First-principles data

| crystal | space group | functional | remark | result |
|---|---|---|---|---|
| Ti3BiTe | P4/nmm | DFT (r2SCAN) | - | maximum atomic magnetic moment μ_max 1.33 Bohr magnetons; μ_0M_s 0.04 T; magnitude of the spin polarization at the Fermi level 8 %; energy gain of the FM state over the most stable alternative spin configuration -61 meV per magnetic atom |
| FeAl31Bi16Sb16 | C2 | r2SCAN+rVV10 | - | maximum atomic magnetic moment μ_max 3.49 Bohr magnetons; μ_0M_s 0.00 T; energy gain of the FM state over the most stable alternative spin configuration -13 meV per magnetic atom |
| K3GdBr3Cl3 | P21 | r2SCAN+rVV10 | the magnetic order is undecided | maximum atomic magnetic moment μ_max 6.94 Bohr magnetons; μ_0M_s 0.25 T; energy gain of the FM state over the most stable alternative spin configuration 0.0 meV per magnetic atom |
| Sc11Mg9Ni4 | Cmmm | r2SCAN+rVV10 | the magnetic order is undecided | maximum atomic magnetic moment μ_max 0.32 Bohr magnetons; μ_0M_s 0.00 T; magnitude of the spin polarization at the Fermi level 0.00 %; energy gain of the FM state over the most stable alternative spin configuration -1 meV per magnetic atom |
| Ag7Cd4NiGe4S16 | P1 | r2SCANh | - | maximum atomic magnetic moment μ_max 0.94 Bohr magnetons; μ_0M_s 0.02 T |
| VMo2O6 | Pmn21 | r2SCAN+U | - | maximum atomic magnetic moment μ_max 1.10 Bohr magnetons; μ_0M_s 0.59 T; magnitude of the spin polarization at the Fermi level 100 %; energy gain of the FM state over the most stable alternative spin configuration 23.8 meV per magnetic atom |
| Hf3Se5 | P31m | r2SCAN+D4 | the magnetic order is undecided | maximum atomic magnetic moment μ_max 0.10 Bohr magnetons; μ_0M_s 0.06 T; magnitude of the spin polarization at the Fermi level 13 % |
| Cu8Mg16PdIn7Se32 | P1 | r2SCAN+rVV10 | - | maximum atomic magnetic moment μ_max 0.77 Bohr magnetons; μ_0M_s 0.00 T; magnitude of the spin polarization at the Fermi level 0.00 %; energy gain of the FM state over the most stable alternative spin configuration -13 meV per magnetic atom |